Simulation summary

formula  symmetry  theory  r2SCAN Sommerfeld coefficient [mJ/(mol K²)]
orthorhombic IrRh4Sr2B4  No. 69  r²SCAN with the coupling to phonons  16.97
cubic AlLa3O  No. 221  r²SCAN with the coupling to phonons  6.98
Pd2GaSi  Fm-3m  r²SCAN with the coupling to phonons  5.25
orthorhombic MoVTiB2  No. 26  r²SCAN with the coupling to phonons  2.96
rhombohedral Al3AgCa2  No. 166  r²SCAN with the coupling to phonons  9.25
tetragonal Al2ZnSc  No. 123  r²SCAN with the coupling to phonons  3.24
tetragonal Be2CuCo  No. 139  r²SCAN with the coupling to phonons  5.29
orthorhombic WNb2  No. 67  r²SCAN with the coupling to phonons  14.43
orthorhombic CaSiH  No. 63  r²SCAN with the coupling to phonons  2.45
rhombohedral Li3B2  No. 166  r²SCAN with the coupling to phonons  4.05
tetragonal SnP  -  r²SCAN with the coupling to phonons  1.58
tetragonal RhTc2Si2  No. 139  r²SCAN with the coupling to phonons  12.37